Computed values

[transition-state theory on r²SCAN+rVV10] Ta₂O₅ with an amorphous structure, reaction Ta-O + NH3 → Ta-NH2 + H-O of one molecule with one Ta-O bond, single reaction site picked for a low TS: breaking bond 2.04 Å, first shell of attacked Ta 6 O, first shell of leaving O 2 Ta, angle at leaving atom 159° (remark: not checked against measurements; a learned potential made the glass; other bonds change too; the search is unsure in glasses with a metal; rough, as the saddle's unstable mode wasn't resolved; the attacked bond doesn't fully break; a higher saddle may lie on the way; no tunnelling or back reaction): log10 of the rate constant in s⁻¹ from the pre-reaction complex at 400 °C = 8.2, log10 of the rate constant in s⁻¹ from the pre-reaction complex at 900 °C = 10.3
[HSE06 (relaxed in HSE06)] interstitial hydrogen in low-density amorphous InGaZnO₄ (5.24 g/cm³) (remark: a learned potential made the glass; not checked against measurements; the RPA puts such levels lower in energy; some of its traps are shallow in r2SCAN, and may ionise in a larger cell): site-to-site standard deviation of the +1/-1 thermodynamic transition level = 0.23 eV, transition energy E(+1/-1), standard deviation over sites, after any downhill jump in each charge state = 0.21 eV
[PBEsol ΔSCF on r²SCAN+rVV10 geometries] bare Cu(111), O atom (in O2; bonded to O, and to Cu of the surface) of reacted O3 (split into O2 (on Cu) and O (on Cu)), coverage 1.14 per nm² (remark: not checked against measurements; other products may be lower): ΔEB(O 1s) vs. O bonded to O in O₃(g), Φ of the adsorbate-free surface added = -6.70 eV
[PW6B95-D3(BJ)//ωB97X-D3(BJ)] the gas-phase abstraction SiHCl3 + CH3 → SiCl3 + CH4: ΔHr(T = 298 K) = -63.2 kJ/mol
[r²SCAN+rVV10 with HSE06 band edges] zinc telluride (ZnTe), As_{Zn} defect, atoms exchanged with reservoirs of the pure elements (remark: not checked against measurements): defect formation enthalpy with the Fermi energy at midgap = 2.79 eV, most stable charge state with the Fermi level at midgap = 1 e
[RPBE on r²SCAN+rVV10 geometries] one molybdenum atom on an unsupported, defect-free monolayer of 1T-PtSe₂ (remark: not checked against measurements; a trap on the path costs more to leave): ΔE‡ for passage through the sheet, relative to the landing site = 0.02 eV
[PBEsol] magnesium palladium phosphide (MgPd₅P) in P4/mmm, tetragonal (remark: not checked against measurements): ρ₀λ product along a (constant mean free path approximation) = 21.2 ×10⁻¹⁶ Ω m², resistivity–mean free path product for transport along c, constant-λ approximation = 13.8 ×10⁻¹⁶ Ω m², directionally averaged resistivity–mean free path product, constant-λ approximation = 18.0 ×10⁻¹⁶ Ω m²
[r²SCAN] P-4m2 Si₃Ge with 3.8×10²⁰ In atoms/cm³ occupying 1.04% of the Si positions, ordered alloy, periodic array of neutral dopants, site beside 2 Si and 2 Ge, at the undoped r2SCAN lattice, site symmetry mm2, no spin-orbit coupling (remark: not checked against measurements; another form is close in energy, and other methods may prefer it): height of the valence-band maximum (VBM) above the Fermi energy = 0.168 eV, distance of the Fermi level below the bottom of the conduction band = 0.617 eV
[RPBE on rev-vdW-DF2 geometries] Hf single atom on pristine 1H-phase TaS₂ monolayer, free-standing (remark: the same calculation in r2SCAN+rVV10 missed its lab check): binding energy at the most stable site, relative to the free atom (positive = bound) = 6.29 eV, transition-state energy for penetration relative to the free atom = -2.75 eV
[PBEsol] β-Si₃N₄(0001) with surface densities of 6.0 nm⁻² for NH₂ and 6.0 nm⁻² for NH, band of the rock of NH2 bonded to Si (one mode per cell) at the reacting site after the step N-H* + SiH3(NiPr2) → N-SiH3* + HNiPr2, cell area 1.5 nm² (remark: not checked against measurements; the product may have lower forms; less sure, as it couples to atoms that were held; rough, from few k-points): IR intensity per cell summed over both in-plane directions = 37 km/mol
[HSE06 on r²SCAN+rVV10 geometries] anatase TiO₂ supercell of 12 formula units with 1 Ti replaced by Mg and 1 O vacancy, most stable arrangement identified, cell fully relaxed at 0 GPa (remark: the same calculation in r2SCAN+rVV10 missed its lab check; these methods wrongly put other TiO2 phases below rutile): total-energy difference (this phase minus rutile) = -97.3 meV per formula unit
[r²SCAN+rVV10] Hf(OiPr)4 adsorbed on α-cristobalite SiO2(101) with 4.9 single silanols per nm², coverage 0.61 per nm², reacted: HfC12H29O4 (with H from the surface, on O) (remark: this method missed its lab check; counts from the monomer, though the vapour can be largely dimers; other products may be lower): adsorption energy with surface reaction, referenced to the gas-phase molecule (exothermic negative) = -2.35 eV
[r²SCAN on r²SCAN+rVV10 geometries] bare TiN(100), intact adsorbed HfI4, coverage 0.86 per nm²: Φ (with adsorbate) = 3.85 eV
[detailed balance with unit sticking on r²SCAN+rVV10//rev-vdW-DF2] adsorbed Al(CH₃CH(CH₂)CH₃)2F on the Al–Co-terminated (110) surface of CoAl (remark: the same calculation in rev-vdW-DF2 missed its lab check on binding energies; some starts fell apart, so it may be short-lived; the slab's lower magnetic state isn't used): log10 of the thermal desorption rate constant k_des in s⁻¹ at 200 °C = -4.5, log10 of the thermal desorption rate constant k_des in s⁻¹ at 300 °C = -0.3, log10 of the thermal desorption rate constant k_des in s⁻¹ at 400 °C = 2.6
[rev-vdW-DF2] the reaction Ni(CO)4(g) + 2 SiH3N(CH3)2(g) → NiSi2(s) + 2 CH3NCH2(g) + 4 CO(g) + 4 H2(g) (remark: this method missed its lab check, putting depositions too far uphill): reaction energy (electronic) = 4.38 eV, reaction free energy ΔG(T = 200 °C, pi = 1 bar for each gas) = -0.51 eV, reaction free energy ΔG(T = 300 °C, pi = 1 bar for each gas) = -1.39 eV, reaction free energy ΔG(T = 400 °C, pi = 1 bar for each gas) = -2.27 eV
[rev-vdW-DF2//r²SCAN+rVV10] Si(110) surface with Cl termination, reaction SiH4(g) + Cl* → SiH3* + HCl(g) (exchange with a surface group; the two bonds swap partners) at a surface Si atom, 1.25 nm² surface cell (remark: not checked against measurements; includes the strain of a crowded layer): activation barrier from the adsorbed state = 3.38 eV, ΔE‡ measured from the infinitely separated reactants = 3.22 eV, reverse activation energy from the adsorbed products = 2.81 eV, maximum uphill energy along the full pathway through desorption, from any state to any later one = 3.38 eV